tapiolite ferrous tantalate, (1 0 0)-oriented surface, 2 O termination above O, from the bulk band edges; r²SCAN+U; E_vac − E_CBM: 4.57 eV
barium hexafluoroantimonate (space group P-1), H_i center, at the allowed chemical potentials that minimize its formation energy; r²SCAN+rVV10 with HSE06 band edges; formation energy at the VBM for charge state +1: -3.90 eV; formation energy at the VBM for charge state 0: 1.38 eV; formation energy at the VBM for charge state -1: 6.77 eV
BaPd5 (space group P6/mmm), (10-11) surface, ending in half a plane of Pd over Pd and Pd; r2SCAN meta-GGA; workfunction: 4.29 eV
Y2Mo4O15 (space group P21/c), neutral V_O center, 4e (0.05, 0.03, 0.29), O-rich environment; r2SCAN meta-GGA; defect formation enthalpy ΔHf: 4.87 eV
ordered CdSe0.25S0.75 (space group Pmn21), H_i center, at the allowed chemical potentials that minimize its formation energy; r²SCAN+rVV10 with HSE06 band edges; formation energy at the VBM for charge state +1: 0.30 eV; formation energy at the VBM for charge state -1: 3.91 eV
MnIr6Al5 (space group Cmmm), (0 0 1)-oriented surface, 3 Ir termination above 3 Al; r2SCAN meta-GGA; workfunction: 4.65 eV
MgNi2O4 (space group I41/a), (0 0 1)-oriented surface, Mg termination above 2 O, from the bulk band edges; HSE06 hybrid DFT; E_vac − E_CBM: 3.64 eV
rutile palladium(IV) oxide, (3 1 0)-oriented surface, O termination above a half-occupied layer of Pd, O, O, O and 2 Pd and, on the other side, O termination above a half-occupied layer of Pd, O and O; r2SCAN meta-GGA; mean surface excess energy per unit area: 1.32 J m-2; average tensile surface stress (τ11 + τ22)/2: 1.8 N/m